{"compound": "Co₃Ni₄", "space_group": "I4/mmm", "system": "+2.4% strain applied along the [001] axis", "method": "DFT (PBEsol)", "unit-cell parameter a [Å]": 2.419, "lattice parameter c [Å]": 24.96, "ρ_calc [g/cc]": 9.359, "average nearest-neighbor distance [Å]": 2.419, "minimum first-shell coordination distance d_min of Co [Å]": 2.419, "longest Co bond length in the first coordination shell [Å]": 2.466}